Simulation summary

Within r2SCAN+rVV10, the reaction B(C2H5)3(g) → B(C2H5)2* + C2H5* (dissociative adsorption; B(C2H5)2 goes to the N atom and C2H5 to the Al atom) at two top atoms that face each other across a trough (bare Al and bare N) on pristine (10-10) facet of AlN (slab area 1.23 nm² per cell) (remark: charges from the smooth valence density) is found to have a Bader net charge of the atoms supplied by the gas, at the transition state of -0.18 e and a Bader net charge of the atoms supplied by the gas, with the products adsorbed of -0.17 e.
Within HSE06 ΔSCF on r2SCAN+rVV10 geometries, a surface Zr atom (bonded to 6 O, and to N of the adsorbate; 1.3 Å below the adsorbate-free surface's top heavy atom) beside intact adsorbed (3-aminopropyl)triethoxysilane on monoclinic ZrO2(-111) hydroxylated to 4.5 bridged OH groups/nm² (surface coverage 0.75 nm⁻²) (remark: its lab check passed, but had no case like this; a bond of the surface opens; less sure for a transition metal in a compound) is found to have a zirconium 3d5/2 core-electron binding energy shift (ΔCEBE) from the same level in the substrate of 0.19 eV.
Within r2SCAN ΔSCF on r2SCAN+rVV10 geometries, a Cl atom (bonded to In, and to Hf of the surface; one of 2 alike) of intact adsorbed InCl3 on hydroxylated monoclinic HfO2 (-111) facet with 2.3 terminal OH and 2.3 μ-OH groups per nm² (surface coverage 0.76 nm⁻²) (remark: not checked against measurements) is found to have a ΔBE(Cl 2p3/2) vs. Cl bonded to In in InCl3(g) of -2.17 eV, a Cl 2p3/2 BE shift, initial-state part (reference: Cl bonded to In in gas-phase InCl3) of -0.93 eV and a final-state relaxation contribution to the Cl 2p3/2 chemical shift from chlorine bonded to indium in the free InCl3 molecule of -1.24 eV.
Within RPBE//rev-vdW-DF2, the O-transfer step from adsorbed IrO3 to the Ir(100) surface, IrO3* → IrO2* + O* (remark: this method puts whole depositions too far uphill) is found to have an energy change of the surface reaction, each species adsorbed on its own of -1.07 eV.
The reaction GeH3SiH3(g) → GeH2SiH3* + H* (dissociative adsorption) at the two atoms of one dimer (bare Si and bare Si) on otherwise H-terminated Si(001)-(2×1) (slab area 2.36 nm² per cell) was studied in r2SCAN+rVV10, where its zero-point energy correction to the activation barrier from the adsorbed state equals -0.02 eV, its zero-point energy of the transition state relative to that of the isolated reactants equals -0.01 eV, its ZPE(adsorbed pre-reaction complex) − ZPE(separated reactants) equals 0.02 eV and its ZPVE correction to the reaction energy from separated reactants to the product equals 0.05 eV.
Fe replacing La in A-type La2O3 (charge +1, spin 3, about Cs symmetry, nucleus: La with 7 O at 2.32 to 2.73 Å, 3.38 Å from the atom with the most spin, mean of 2 alike) was studied in HSE06 (remark: hardly checked against measurements for such a metal; the isotropic part lacks core polarization), where its smallest-magnitude principal value of the HFC tensor A(¹³⁹La) equals 3.59 MHz, its lanthanum-139 principal hyperfine constant A2 (second largest in magnitude) equals 3.64 MHz and its largest-magnitude principal value of the ¹³⁹La hyperfine tensor equals 5.51 MHz.
Within HSE06, Ag replacing Mo in molybdenite (MoS2) (#194) is found to have a zero-phonon transition energy for electron capture by the q = 0 defect of 0.82 eV and a peak photon energy emitted if electron capture by the 0 charge state is radiative of 0.80 eV.
A C atom (in C13H17HfO; bonded to 3 C and Hf; one of 2 alike) of reacted Hf(MeCp)2Me(OMe) (split into C13H17HfO (on O) and CH3 (on Ru)) on O-precovered Ru(0001) (0.25 ML, hcp sites, 2×2) (surface coverage 0.57 nm⁻²) was studied in PBEsol ΔSCF on r2SCAN+rVV10 geometries (remark: not checked against measurements; other products may be lower), where its core-level C 1s binding-energy shift (relative to C bonded to 3 C and Hf in gaseous Hf(MeCp)2Me(OMe), after adding the adsorbate-free surface's work function) equals -0.05 eV.
Within ωB97M-V without VV10//ωB97X-D3(BJ), gaseous MgCl(NiPr2) (name: chloro(diisopropylamido)magnesium) (remark: not checked against measurements) is found to have a static electronic polarizability (αxx + αyy + αzz)/3 of 17.9 Å^3.
Within HSE06 (partly with r2SCAN force constants) + T-matrix and Boltzmann transport, Li on Ga's site in wurtzite GaN (P63mc) (neutral, 2 unpaired electrons, averaged over directions) (remark: the same calculation in r2SCAN missed its lab check; leaves out scattering by the defect's spin or reorientation; the change in the bonds probably reaches beyond the atoms calculated; rough, as it's largely extrapolated to long waves; from a small supercell, whose images affect the defect strongly; rough, as its distortion may be an artifact of one k-point) is found to have a lattice thermal conductivity κL (300 K, 1e21 defects/cm³) of 27.6 W/(m·K).
Sc replacing Si paired with the F interstitial in 4H-SiC (#186) (4H polytype, charge -1, spin 1/2, on the quasi-cubic site of Si, about C1 symmetry, nucleus: Sc with 1 F at 2.11 Å and 4 C at 2.11 to 2.26 Å, part of the defect, 2.26 Å from the atom with the most spin) was studied in PBEsol on HSE06 geometries (remark: not checked against measurements; this charge is never the stable one), where its ⁴⁵Sc quadrupolar coupling constant CQ equals 15.7 MHz.
Within HSE06-D3(BJ)//r2SCAN+rVV10, the etch step (*O)3Si(OH) + HF(g) + H2O(g) → (*O)3SiF + H2O(g) + H2O(g) (HF replacing OH, with H2O as the proton's relay) on α-cristobalite SiO2(101) with 4.9 single silanols per nm² (1.63 nm² cell) (remark: not checked against measurements) is found to have a ΔEco-ads of the two molecules prior to reaction (negative means binding) of -1.37 eV, an energy of reaction between the separated reactants and the separated products of -0.23 eV, a best-site net reaction energy including product desorption, relative to the separated reactants of -0.32 eV, an E(adsorbed products) − E(separated reactants) of -1.41 eV and an energy to desorb both gaseous products of 1.19 eV.
a single Co adatom on 1 ML pseudomorphic Pd/Cu(100) was studied in transition-state theory on r2SCAN+rVV10 (remark: not checked against measurements; a lower route may have been missed; the adatom is partly embedded, or the surface buckles under it; probably depends on the cell's size; the added element's arrangement is assumed; the prefactor is assumed, and may be tenfold off), where its single-path hopping rate in the most favorable direction at 25 °C equals 1700 s⁻¹, its single-path hopping rate in the most favorable direction at 100 °C equals 180000 s⁻¹, its single-path hopping rate in the most favorable direction at 250 °C equals 3.8e+07 s⁻¹ and its single-path hopping rate in the most favorable direction at 400 °C equals 8.1e+08 s⁻¹.
the reaction Al(C2H5)2* + RuCl4* → Al(C2H5)2Cl* + RuCl3* on Al/Ru-terminated RuAl(110) was studied in rev-vdW-DF2, where its Ru–Cl distance in the transition state, breaking bond equals 2.73 angstrom, its aluminum-chlorine distance in the activated complex (bond being formed) equals 2.56 angstrom, its magnitude of the TS imaginary frequency with the slab atoms held fixed equals 111 cm-1, its net Bader charge of the adsorbate at the transition state equals -1.32 e and its ZPE difference between transition state and initial state equals -0.06 eV.
Within rev-vdW-DF2, the Si2H6* → SiH3SiH2* + H* step on CoSi2(111) with Si termination and 2.7 Cp per nm² preadsorbed (cell cross-section 1.49 nm^2) (remark: not checked against measurements; the layer rearranges into a higher form than its reference, and a lower one may exist; the search may have missed a lower arrangement of the layer) is found to have an energy change of the surface reaction, each species adsorbed on its own of -0.57 eV.
The reaction O-H* + SiH3(NiPr2) → O-SiH3* + HNiPr2 (first ligand exchange) on hydroxylated β-phase Ga2O3(010) surface, with terminal and bridging OH densities of 5.8 and 5.8 nm⁻² (slab area 1.37 nm² per cell) was studied in RPBE//r2SCAN+rVV10 (remark: not checked against measurements), where its adsorption energy E_ads of the reactant (negative = exothermic) equals 0.40 eV and its reaction energy at the best site found, after byproduct desorption and relative to the separated reactants equals -0.65 eV.
Within DLPNO-CCSD(T)/CBS//B3LYP-D4 plus ωB97M-V/SMD solvation, OH⁻-induced Si–O bond scission in Si(CH3)(OH)2–OSiH3 (low-k OSG cluster model) in aqueous solution (no extra explicit waters, [etchant] = 1 mol/L, by an associative mechanism) (remark: this method missed its lab check; with so few waters the barrier may be far off) is found to have an effective activation Gibbs energy at 25 °C (maximum rise above the lowest preceding minimum, reactants included) of 60.1 kJ mol⁻¹ and a log10 of the Eyring rate constant per bond (s⁻¹) at 25 °C and 1 M etchant of 2.3.
Within RPBE//rev-vdW-DF2, 5 Ti(CH3)Cl3 (g) + 27 SiHCl3 (g) → Ti5Si3 (s) + 24 SiCl4 (g) + 11 H2 (g) + 5 CH4 (g) (remark: this method missed its lab check, putting depositions too far uphill) is found to have a reaction energy (electronic) of -0.13 eV, a reaction free energy at 200 °C with each gas at 1 bar of -1.31 eV, a reaction free energy at 300 °C with each gas at 1 bar of -1.55 eV and a reaction free energy at 400 °C with each gas at 1 bar of -1.78 eV.
Within rev-vdW-DF2 on r2SCAN+rVV10 geometries, one Cl2 molecule in amorphous SiO2 (OH/Si = 1/6, modeled as Si36O75H6) (at one cell's bottleneck, in a ring of 10 Si and 10 O atoms, centred 1.65 Å from the nearest atom of the undisturbed glass, closest contact Cl to H 2.58 Å) (remark: not checked against measurements; the glass is a bond-switching model) is found to have a permeation energy barrier ΔE_perm (top of the easiest pathway through the glass, with the free gas as zero) of 1.35 eV and an activation energy for diffusion, from the most stable site to the top of the easiest path through the glass of 1.90 eV.
Within r2SCAN+rVV10, one Cl2 molecule in amorphous phase of TiSi2O6 (at one cell's bottleneck, in a ring of 4 Ti, 5 Si and 9 O atoms, centred 2.2 Å from the nearest atom of the undisturbed glass, closest contact Cl to O 2.61 Å, at the transition state) (remark: a learned potential made the glass; bonds of the glass change; for the intact gas, which may also react with the glass; counted from a lower form of the glass; a lower path may be missing) is found to have a harmonic wavenumber ν̃ of the highest-frequency guest mode in a rigid glass matrix of 580 cm-1, an ω_harm of the guest (2nd highest mode, fixed host) of 260 cm-1, a guest harm. vib. freq. (3rd highest, glass fixed) of 190 cm-1, a 4th highest guest harmonic frequency in the frozen-host approximation of 180 cm-1 and a 5th highest guest harmonic frequency in the frozen-host approximation of 80 cm-1.
A Ga dangling bond (backed by three N) (charge +1; 0.7 Å into the Al0.25Ga0.75N from the interface at the metal face (0001) of Al0.25Ga0.75N; nearest its centre are Ga at 0.0 Å, N at 1.9 Å and N at 1.9 Å) in a stack of SiO2 on the polar planes of Al0.25Ga0.75N was studied in PBEsol on HSE06 geometries (remark: atoms' shifts narrowly missed their lab check; one small model of the interface), where its initial-state Ga 2p binding energy shift due to the defect, for a single atom 3.3 Å from the defect centre equals 0.45 eV, its initial-state Si 2p binding energy shift due to the defect, for a single atom 3.3 Å from the defect centre equals 0.88 eV, its initial-state contribution to the defect-induced Ga 2p binding-energy shift ΔEB of an individual atom 3.4 Å from the defect center (algebraically lower of 2 distinct shifts at that distance) equals 0.32 eV, its initial-state Ga 2p core-electron binding energy shift (ΔCEBE) induced by the defect on one atom lying 3.4 Å from its centre, the higher in value of 2 classes at that radius equals 0.46 eV and its initial-state O 1s binding energy shift due to the defect, for a single atom 3.6 Å from the defect centre equals 0.59 eV.
The reaction O-H* + SiHMe(OEt)2 → O-SiHMe(OEt)* + EtOH (first ligand exchange) on hydroxylated α-Al2O3(0001) with 15.3 bridging OH per nm² (slab area 1.37 nm² per cell) was studied in r2SCAN+rVV10 (remark: this method missed its lab check on barriers; a higher saddle may lie on the way), where its Ea (from the adsorbed state) equals 1.04 eV, its saddle-point energy relative to the reactant asymptote equals 0.09 eV, its backward activation energy from the adsorbed product complex equals 1.15 eV and its overall energy barrier including desorption (largest rise from any state to a subsequent one) equals 1.04 eV.
a single Mn adatom at a triangular-microfacet step edge (B step) on the (111) face of Rh was studied in PBEsol (remark: the same calculation in r2SCAN+rVV10 missed its lab check on barriers), where its terrace migration energy for hopping, upper terrace equals 0.139 eV, its ledge diffusion barrier, hopping at the foot of the step equals 0.382 eV, its step-down diffusion barrier via the hopping mechanism, relative to the upper-edge site equals 0.643 eV, its Ehrlich–Schwoebel barrier for hopping (step-descent saddle energy minus terrace saddle energy) equals 0.573 eV, its downhill exchange barrier at the step, from the upper edge equals 0.527 eV and its Ehrlich–Schwoebel barrier for exchange (step-descent saddle energy minus terrace saddle energy) equals 0.457 eV.
Within PBEsol on HSE06 geometries, Sn replacing Ge paired with the H interstitial in zinc-blende SiGe (an ordered alloy, charge 0, spin 1/2, about C3v symmetry, nucleus: Si with 4 Ge at 2.40 Å, 6.14 Å from the atom with the most spin, mean of 3 alike) (remark: this charge is never the stable one; sensitive to the k-mesh; rough, as it's sensitive to the k-mesh; the isotropic part lacks core polarization) is found to have a Si-29 contact hyperfine constant of -3.42 MHz and an anisotropic part b of the silicon-29 hyperfine interaction (where A∥ = a + 2b) of -1.26 MHz.